r²SCAN gives a (0001)-oriented surface of MnRhSn [P6_3/mmc] an electron work function of 3.89 eV. r²SCAN predicts that AcNb2O6 [P4/mmm] has a formation energy of -3.20 eV atom⁻¹.